Calculations on Al2BaO6Zr (P21/c, monoclinic) (-1.2% biaxial strain parallel to (001)) with PBEsol yield a theoretical minimum direct band gap of 3.950 eV.
With PBEsol, we obtain for BaCa3Te4 (Cmmm, orthorhombic) a directional harmonic mean hole mass ⟨1/mh*⟩⁻¹ of 0.324 m₀, an arithmetic mean of the Voigt and Reuss shear moduli of 22.38 GPa, an isotropic Young's modulus in the Voigt–Reuss–Hill (VRH) scheme of 56.14 GPa, a ν_VRH of 0.254 and a longitudinal acoustic velocity (polycrystalline average) of 3.800 km/s.
Calculations on C2CrFeNa6O14Si2 (Pm, monoclinic) (strained +2.25% in shear between [010] and [100]) with HSE06 (remark: not the ground state) yield a mean nearest-neighbour distance of 1.693 angstrom, a shortest bond length from C to its first coordination sphere of 1.262 angstrom and a longest C bond length in the first coordination shell of 1.290 angstrom.
Calculations on Cd2Te3Zn (P3m1, trigonal) with PBEsol yield a theoretical minimum direct band gap of 0.663 eV.
With GFN1-xTB (tight binding), we obtain for BGaIn4N6 (P3, trigonal) a V/N of 14.2 Å^3/atom.
Calculations on Ag12Al5Zn (P-62m) with GAM yield a formation energy from the elements of 0.02 eV/atom.
Calculations on zincblende CSn (F-43m, cubic) with PBEsol (remark: without LO-TO splitting) yield a highest phonon wavenumber at q = 0 (without LO–TO splitting) of 552 cm-1.
Calculations on Ta2NbSbO10 (Pm) (+3% biaxial strain in the (010) plane) with PBEsol yield a ΔE vs. the undeformed cell of 13.53 meV/atom and a mean biaxial stress (tension positive) of 4.633 GPa.
Calculations on AlCdSbSe (R3m, rhombohedral) with vdW-DF-cx yield a me* of 0.08 m₀.
Calculations on Co5Fe2Ni (I4/mmm, tetragonal) (uniaxial [001] strain of -1%) with PBEsol yield a ΔE vs. the undeformed cell of 0.517 meV/atom and a uniaxial tensile stress (negative in compression) of -1.418 GPa.
With AM05, we obtain for In5LaMn (P4/mmm, tetragonal) (+1% biaxial strain parallel to (100)) a magnetization M of 0.39 Bohr magnetons per atom.
With r²SCAN, we obtain for O2Se2Sr2Zr (I4/mmm, tetragonal) (at the lattice parameters of Sr2ZrO2S2) a lowest photon energy hν with α ≥ 10 μm⁻¹ of 2.879 eV, a reflectance at 589 nm of 22.32 %, an index of refraction n for 589 nm light of 2.789, an extinction coefficient at 589 nm of 0.067, an index of refraction n for 193 nm light of 2.561 and an extinction coefficient at 193 nm of 1.449.
With PET-OMAD-S (machine-learned potential), we obtain for CNTiV (R3m, rhombohedral) a V/N of 9.1 Å^3/atom.
Calculations on HfSe6TiZr (P312, trigonal) (+0.5% biaxial strain parallel to (0001)) with rev-vdW-DF2 yield a V/N of 24.0 Å^3/atom.
Calculations on Bi2S2ICl (P3m1) (on the lattice of Bi2Se2ICl) with HSE06+D3 yield a theoretical minimum direct band gap of 1.926 eV.
With optB88-vdW, we obtain for N6Sr (P21/m, monoclinic) (remark: doubtful: it includes the strain energy of another functional's geometry) a formation energy from the elements of -0.28 eV/atom. In experiments on N6Sr (Fddd), the formation enthalpy is 1.7 kcal/mol.